| compound | space group | system | theory | result | measured |
|---|---|---|---|---|---|
| MoTiTe4 | P-6m2 | Te-site Sb (next to 3 Mo), Sb doping level: 25% | rev-vdW-DF2 | cell length a 3.618 Å; cell parameter along the c axis 13.64 Å; mean distance between the dopant and its 3 nearest neighbours 2.774 Å; relative change in volume per atom -2.172 % | - |
| hafnium germanate (HfGeO4) | Pmn21 | Hf-site vanadium, 1/4 substitution | DFT (PBEsol) | cell length a 3.028 Å; lattice constant b 9.244 Å; cell parameter along the c axis 4.576 Å; mean distance between the dopant and its 6 nearest neighbours 1.948 Å; relative change in volume per atom -3.012 % | - |
| NbMo3S8 | Pmm2 | P substituting for S (site 1 of 4), 1 in 16 | PBE+D3(BJ) | cell length a 3.188 Å; lattice constant b 11.86 Å; cell parameter along the c axis 5.526 Å; mean distance between the dopant and its 3 nearest neighbours 2.434 Å; relative change in volume per atom -0.477 % | - |
| Sn2Pb3S4Se | R3m | - | DFT (PBE) | cell length a 4.232 Å; cell parameter along the c axis 51.91 Å; density 6.596 g/cm3; mean NN distance 2.961 Å; separation of the closest pair of atoms 2.913 Å | - |
| antifluorite potassium hexachloroplatinate | - | - | DFT (PBEsol) | cell length a 9.711 Å | a = 9.75 Å (cubic) |
| NaCl-type tin arsenide | - | As-site Sb, Sb doping level: 12.5% | DFT (r2SCAN) | cell length a 5.803 Å; mean distance between the dopant and its 6 nearest neighbours 2.959 Å; relative change in volume per atom 2.779 % | - |
| Nb2PbBaO6 | P4/mmm | - | DFT (PBEsol) | cell length a 4.054 Å; cell parameter along the c axis 8.121 Å | - |
| Ga2AlN3 | Cm | C substituting for N (site 4 of 6), 5.56% C | DFT (PBE) | cell length a 11.79 Å; lattice constant b 3.188 Å; cell parameter along the c axis 7.592 Å; mean distance between the dopant and its 4 nearest neighbours 1.972 Å; relative change in volume per atom 0.746 % | - |
| Si2GeSn | P-4m2 | Ge-site Bi, biaxial ε∥ = +2.4% on (001), doping level 1/8 | DFT (LDA) | cell length a 4.144 Å; cell parameter along the c axis 5.691 Å; mean distance between the dopant and its 4 nearest neighbours 2.704 Å; relative change in volume per atom 1.095 % | - |
| InBN2 | Cm | - | DFT (PBEsol) | cell length a 6.513 Å; lattice constant b 2.791 Å; cell parameter along the c axis 5.331 Å; density 5.506 g/cm3; mean NN distance 1.646 Å; average distance between In and its 4 nearest neighbours 2.116 Å | - |
| strontium stannate (SrSnO3) | Imma | O-site Cl (3-fold site), 1/24 substitution | DFT (r2SCAN) | cell length a 5.742 Å; lattice constant b 8.361 Å; cell parameter along the c axis 5.787 Å; mean distance between the dopant and its 2 nearest neighbours 2.462 Å; relative change in volume per atom 4.735 % | - |
| NiCo3Si4 | R3 | - | DFT (PBEsol) | cell length a 6.215 Å; cell parameter along the c axis 7.649 Å | - |